Calculated properties

Calculations on cyclo[C(CH2CH3)CCHCHCH] adsorbed on Ru(10-15) with optB88-vdW//rev-vdW-DF2 (remark: the same calculation in rev-vdW-DF2 missed its lab check) yield a ΔE_form (ref. CH4(g) and H2(g)) of 4.91 eV. With RPBE//rev-vdW-DF2, we obtain for MoO adsorbed on Mo(110) precovered with 7.1 C per nm² (1.12 nm² cell) (remark: the same calculation in rev-vdW-DF2 missed its lab check on clean surfaces; the surface itself rearranges; the layer rearranges into a higher form than its reference, and a lower one may exist; the layer has a lower arrangement that the search missed; the search may have missed a lower arrangement of the layer; may include a further rebuilding of the surface) a formation energy, ΔE_form, using solid Mo, H2O gas and H2 gas as references of -1.75 eV and a ΔE_ads relative to the clean surface (positive = weaker adsorption) of -1.87 eV. Calculations on one F atom replacing one O atom in a-InGaZnO4 at a reduced density of 5.53 g/cm³ (Fermi level at Ec, reference states 1/2 F2 and 1/2 O2, first shell of the O site before defect formation: Ga 1.83 Å, Zn 1.98 Å, In 2.16 Å, Zn 2.49 Å) with HSE06 (relaxed in HSE06) (remark: a learned potential made the glass; not checked against measurements; one site in one model; in a larger cell the conduction band may take its electrons) yield an E_form, charge state -1 of 0.52 eV.